First-principles data

Compound & Case & Functional & Remark & Minimum Co-Ru distance [Å] & Minimum Co-Al distance [Å] & net atomic charge of the Co solute from Bader analysis [e] & Change in grain boundary normal expansion with respect to the clean boundary [Å] & Magnetic moment at the Co solute site [μB] \\
\hline
cobalt on the Ru sublattice at the Σ3 (112)[1-10] symmetric tilt grain boundary in RuAl with the CsCl structure & 4.59 at/nm² of solute & r2SCAN & the solute changed the boundary's structure & 2.50 & 2.56 & -0.28 & -0.03 & 1.82 \\